Computed values

- monoclinic Ge₂BiSbSe₅ (space group Cm): PBEsol E_f -0.24 eV atom⁻¹
- GaAl3P3As (space group R3m): vdW-DF3-opt1 E_f -0.56 eV atom⁻¹
- rhombohedral In₂Ga₅P₃As₄ (space group R3m): r²SCAN+D4 (remark: doubtful: it includes the strain energy of another functional's geometry) E_f -0.42 eV atom⁻¹
- cubic Laves phase SrPd₂: HSE06 (remark: doubtful: it includes the strain energy of another functional's geometry) E_f -0.76 eV atom⁻¹
- rhombohedral ordered VSi₀.₂₅Ge₀.₇₅ (space group R3): r²SCAN E_f -0.30 eV atom⁻¹
- orthorhombic TiIr (space group Cmcm): vdW-DF-C09 E_f -0.90 eV atom⁻¹
- orthorhombic KAuO₂ (space group Cmcm): SevenNet-0 (machine-learned potential) E_f -0.84 eV atom⁻¹
- CaSiP2 (space group I-42d): r²SCAN E_f -0.80 eV atom⁻¹
- Pb3HgS2Se2 (space group R3m): HSE06 E_f -0.44 eV atom⁻¹
- LuCuGa (space group P63/mmc): BEEF-vdW E_f -0.46 eV atom⁻¹
- orthorhombic Li₃Lu₂ScPt₃Si₃ (space group Imm2): r²SCAN E_f -0.93 eV atom⁻¹
- Mg3TaRh4 (space group R-3m): LDA E_f -0.60 eV atom⁻¹
- tetragonal K₂AuBr₄ (space group P4/mmm): r²SCAN E_f -1.33 eV atom⁻¹
- rhombohedral Na₃AuC₄N₄ (space group R3c): r²SCAN E_f -0.16 eV atom⁻¹
- SrAuSb (space group P-6m2): vdW-DF-cx (remark: doubtful: it includes the strain energy of another functional's geometry) E_f -0.88 eV atom⁻¹
- tetragonal Sc₃Ni₂Hg (space group P4/mmm): r²SCAN E_f -0.49 eV atom⁻¹
- rhombohedral Sc₂OSeF₂ (space group R-3m): PBEsol E_f -3.14 eV atom⁻¹
- rhombohedral Y₂Se₃ (space group R-3c): LDA (remark: doubtful: it includes the strain energy of another functional's geometry) E_f -1.87 eV atom⁻¹
- tetragonal NaAlSiSe₄ (space group I-4): r²SCAN+D3(BJ)+SOC E_f -0.91 eV atom⁻¹
- Ti4WRu3 (space group P4/mmm): MACE-MPA-0 (machine-learned potential) E_f -0.57 eV atom⁻¹
- triclinic ZnAlGaSe₃Te (space group P1): LDA E_f -0.64 eV atom⁻¹
- orthorhombic TaTiPd₄Zn₂ (space group Cmmm): HSE06 E_f -0.60 eV atom⁻¹
- monoclinic Zn₆Se₅O (space group Pm): SevenNet-0 (machine-learned potential) E_f -0.75 eV atom⁻¹
- orthorhombic Ge₂Sn₄SiC (space group Amm2): PBEsol E_f 0.40 eV atom⁻¹